Simulation summary

CH₃CH₂O adsorbed on a Ru(0001) slab already carrying 3.1 Me-amd per nm², 1.59 nm² cell, Me-amd: N,N'-dimethylacetamidinate; RPBE//rev-vdW-DF2 (remark: the same calculation in rev-vdW-DF2 missed its lab check on clean surfaces; the clean surface's cell may differ in width); change in adsorption energy relative to the clean surface (positive = weaker binding): 1.40 eV
BH3 adsorbed on Ir(111) precovered with 2.5 Me-amd per nm², 1.61 nm² cell, Me-amd: N,N'-dimethylacetamidinate; optB88-vdW//rev-vdW-DF2 (remark: the same calculation in rev-vdW-DF2 missed its lab check on clean surfaces; the clean surface's cell may differ in width); change in adsorption energy relative to the clean surface (positive = weaker binding): 0.12 eV